Calculated properties

B2 cobalt monoaluminide(110) slab (Pm3̄m, No. 221), film 6.0 angstroms in thickness by DFT-PBE => mean distance to the nearest neighbour 2.441 Å, distance between the film's outermost nuclei 4.181 Å, shortest distance between two atoms 2.410 Å
Hf2S3O (P21), (001) surface, 6.6 Å film by DFT-PBE => mean distance to the nearest neighbour 2.212 Å, distance between the film's outermost nuclei 5.715 Å, shortest distance between two atoms 1.996 Å
gallium monoselenide (GaSe) (P6̄m2, No. 187), sheet, 4-layer by PBE+D3(BJ) => mean distance to the nearest neighbour 2.461 Å, height between the outermost atoms 28.61 Å, mean spacing of the layers 7.932 Å
Pb₄SnSe₅(112̄0) slab (R3̄m, No. 166), film 8.6 angstroms in thickness by DFT-PBEsol => mean distance to the nearest neighbour 2.827 Å, distance between the film's outermost nuclei 6.345 Å, shortest distance between two atoms 2.749 Å
Ga2AlNAs2 (I-4m2), (100) surface, 3.7 Å film by DFT-PBEsol => mean distance to the nearest neighbour 2.144 Å, distance between the film's outermost nuclei 3.880 Å, shortest distance between two atoms 1.847 Å
ScVSi₄, (110) film, thickness ≈ 8 Å, indices referred to the ordered cell, La substituted for the outermost Sc by DFT-PBEsol (remark: doubtful: the cells may differ in a second way, such as a distortion that only some of them made, so their differences needn't come from the stated change) => mean distance to the nearest neighbour 2.473 Å, height between the outermost atoms 7.541 Å, distance from a replaced site to the nearest atom of the rest of the film 2.928 Å
elemental ruthenium (Ru), (0001) film, approximately 11 Å thick, with Mo on the outermost Ru sites by DFT-PBE => mean distance to the nearest neighbour 2.665 Å, height between the outermost atoms 8.649 Å, distance from a replaced site to the nearest atom of the rest of the film 2.660 Å
MnFePdNi (Ama2), (100) surface, 6.5 Å film by DFT-PBE => mean distance to the nearest neighbour 2.523 Å, distance between the film's outermost nuclei 4.580 Å, shortest distance between two atoms 2.424 Å
RbKRe₄As₄(010) slab (C2/m, No. 12), film 7.9 angstroms in thickness by DFT (LDA) => mean distance to the nearest neighbour 2.627 Å, distance between the film's outermost nuclei 6.798 Å, shortest distance between two atoms 2.365 Å
Sn4Ge3 (C2/m), (001) surface, 18.5 Å film by DFT-PBE => mean distance to the nearest neighbour 2.868 Å, distance between the film's outermost nuclei 16.24 Å, shortest distance between two atoms 2.737 Å
titanium orthosilicate (TiSiO₄) (P2₁, No. 4), (001) surface, film 4.8 angstroms in thickness by DFT-PBEsol => mean distance to the nearest neighbour 1.646 Å, distance between the film's outermost nuclei 4.119 Å, shortest distance between two atoms 1.536 Å
KLaTi₂O₆(100) slab (I4̄2m, No. 121), film 5.5 angstroms in thickness by DFT-PBE => mean distance to the nearest neighbour 1.988 Å, distance between the film's outermost nuclei 4.628 Å, shortest distance between two atoms 1.781 Å
YScAlN₃(112̄0) slab (P3m1, No. 156), film 8.0 angstroms in thickness by DFT-PBE => mean distance to the nearest neighbour 2.065 Å, distance between the film's outermost nuclei 6.981 Å, shortest distance between two atoms 1.872 Å
niobium(IV) selenide (NbSe₂) (P6₃/mmc, No. 194), sheet, 4-layer by PBE+D3(BJ) => mean distance to the nearest neighbour 2.595 Å, height between the outermost atoms 21.63 Å, mean spacing of the layers 6.083 Å
FeCoB₂(010) slab (Pmc2₁, No. 26), film 3.9 angstroms in thickness by DFT-PBEsol => mean distance to the nearest neighbour 1.861 Å, distance between the film's outermost nuclei 2.784 Å, shortest distance between two atoms 1.690 Å
Ga₂Al₃As₅(112̄0) slab (R3m, No. 160), film 8.1 angstroms in thickness by DFT-PBE => mean distance to the nearest neighbour 2.463 Å, distance between the film's outermost nuclei 6.628 Å, shortest distance between two atoms 2.446 Å
thortveitite-type indium digermanate(110) slab, film 15.7 angstroms in thickness by DFT-PBEsol => mean distance to the nearest neighbour 1.827 Å, distance between the film's outermost nuclei 15.07 Å, shortest distance between two atoms 1.728 Å
Ag₃Cl₂Br(100) slab (Immm, No. 71), film 4.0 angstroms in thickness by DFT-PBE => mean distance to the nearest neighbour 2.507 Å, distance between the film's outermost nuclei 4.917 Å, shortest distance between two atoms 2.489 Å
RhCo (R-3m), (10-10) surface, 4.5 Å film by DFT-PBEsol => mean distance to the nearest neighbour 2.421 Å, distance between the film's outermost nuclei 3.416 Å, shortest distance between two atoms 2.377 Å
hafnium titanate (HfTiO₄) (Pc, No. 7) by DFT-PBEsol => mean distance to the nearest neighbour 1.914 Å, β of the conventional cell 96.79 °
silicon(IV) oxide (SiO₂) (Cc, No. 9), (010) surface, film 4.4 angstroms in thickness by DFT-PBE => mean distance to the nearest neighbour 1.640 Å, distance between the film's outermost nuclei 2.279 Å, shortest distance between two atoms 1.621 Å
SnGe₃Se₄ (P2₁/m, No. 11), sheet, 1 monolayer by rev-vdW-DF2 => mean distance to the nearest neighbour 2.581 Å, height between the outermost atoms 2.785 Å, lattice constant a 4.022 Å, lattice constant b 8.602 Å
VReSe4, sheet by DFT-PBE => mean distance to the nearest neighbour 2.490 Å, height between the outermost atoms 3.262 Å, lattice constant a 3.276 Å, lattice constant b 5.699 Å, mean distance from Se to its 3 nearest neighbours 2.500 Å
L12 Fe3Pt (Pm-3m), (111) surface, 10.6 Å film by DFT-PBEsol => mean distance to the nearest neighbour 2.576 Å, distance between the film's outermost nuclei 8.504 Å, shortest distance between two atoms 2.548 Å